Formula & Symmetry & Case & experiment & Functional & Remark & Result \\
\hline
GeSi3O8 & Cmmm & P incorporated on the O sublattice (site 1 of 3), 1/16 substitution & - & mBJ & - & total spin moment per cell 1 Bohr magnetons; highest spin moment of any atom 0.529 Bohr magnetons \\
HfGeTi2O8 & P3 & N incorporated on the O sublattice (next to 1 Hf and 1 Ti), 12.5% N substitution & - & DFT (PBEsol) & - & total spin moment per cell 1 Bohr magnetons; highest spin moment of any atom 0.542 Bohr magnetons \\
diamond cubic Si & Fd-3m & (001) surface, 10.9 Å film, hydrogen-capped & bulk Si (Fd-3m): band gap 1.1 eV (bulk) & HSE06@PBE & - & calculated bandgap 1.82 eV \\
Al3GaAs2P2 & Pm & - & - & PBE+D3 & - & mean atomic volume 21.9 A^3/atom \\
RuCuAl4 & P4/mmm & Zn substituting for Al, 12.5% Zn & - & r2SCAN meta-GGA & - & average DOS within approximately ±0.4 eV of the Fermi level 0.331 states/eV per atom \\
GaInNAs & P3m1 & neutral As vacancy, 36-atom cell, chemical potentials of the pure elements & - & DFT (PBE) & doubtful: it includes the strain energy of another functional's geometry & E_form 1.24 eV \\
AgTe2Se & I4/mmm & - & - & PET-OMAD-S (machine-learned potential) & - & mean atomic volume 25.0 A^3/atom \\
Zn4Te2SSe & Amm2 & - & - & DFT-LDA & - & effective mass of electrons 0.11 m_0 \\